Computed values

crystal  symmetry  case  functional  remark  E<sub>vac</sub> − E<sub>VBM</sub> [eV]
LiTlCl4  C2/m  sheet, 1 layer  TASK  -  8.68
CdAt<sub>2</sub>  R-3m, #166  freestanding sheet, N = 3 layers  MGGAC  -  6.37
SnZrS<sub>3</sub>Se  Pmn2<sub>1</sub>, #31  freestanding sheet, layer count 1  HISS+SOC  doubtful  7.21
Al<sub>2</sub>Ga<sub>3</sub>Sb<sub>5</sub>  C2, #5  (100) facet, slab thickness = 4.8 Å  PBEsol  -  4.47
PbTe  -  (11-20) thin film, t ≈ 11 Å, outermost Pb atoms replaced with Ge  HSE06  -  4.79
SnZrS<sub>4</sub>  C2/m, #12  freestanding sheet, N = 2 layers  LDA  -  6.84
SnPdAg<sub>2</sub>F<sub>8</sub>  P-1, #2  (110) facet, slab thickness = 3.7 Å  r2SCAN  -  6.74
Ge<sub>2</sub>STe  P2<sub>1</sub>/m, #11  (010) facet, slab thickness = 10.0 Å  HSE06  -  5.18
FrLuSe2  R-3m  (11-20) surface, 4.1 Å film  mBEEF  -  5.19
BeHgMgS<sub>3</sub>  P3m1, #156  (11-20) facet, slab thickness = 7.7 Å  r2SCAN+rVV10  -  6.05
TiGeO<sub>4</sub>  C2/m, #12  (100) facet, slab thickness = 14.0 Å  HSE12s  -  7.53
LiCsSeO<sub>4</sub>  F-43m, #216  (110) facet, slab thickness = 8.6 Å  PBEsol  -  6.63